Calculated properties

Q: What does r2SCAN+U give for B2 Co1 Eu2 O6 [C2/m]?
A: The ΔH_f is -2.75 eV atom⁻¹.

Q: What does DFT-r2SCAN give for P3 Pd7 Sc1 Sr2 [I-4m2]?
A: The ΔH_f is -0.95 eV atom⁻¹.

Q: What does DFT-r2SCAN give for Mg2 Pd1 Pt6 [P42/mnm]?
A: The ΔH_f is -0.51 eV atom⁻¹.

Task: estimate the r2SCAN+rVV10 result for FrYZnTe3 [Cmcm].
Answer: ΔH_f -1.29 eV atom⁻¹

Task: estimate the DFT-r2SCAN result for Hf1 In1 Zr2 [P4/mmm].
Answer: ΔH_f -0.21 eV atom⁻¹

Task: estimate the r2SCAN+rVV10 result for C6H6ClN [P21/c].
Answer: ΔH_f -0.07 eV atom⁻¹

Task: estimate the r2SCAN+rVV10 result for Ag1 As1 Se3 Sn1 [P21/m].
Answer: ΔH_f -0.18 eV atom⁻¹

Q: What does DFT-r2SCAN give for TaFe3Ni12 [P4/mmm]?
A: The ΔH_f is -0.16 eV atom⁻¹.

Q: What does DFT-r2SCAN give for Bi1 Cd1 F6 [P-31c]?
A: The ΔH_f is -2.26 eV atom⁻¹.

Task: estimate the DFT-r2SCAN result for Ge1 Na4 Si1 Zn2 [Amm2].
Answer: ΔH_f -0.15 eV atom⁻¹

Task: estimate the r2SCAN+rVV10 result for HgCdCl4 [C2/m].
Answer: ΔH_f -1.12 eV atom⁻¹

Q: What does DFT-r2SCAN give for B2 K3 Nb3 O12 [P-62m]?
A: The ΔH_f is -2.75 eV atom⁻¹.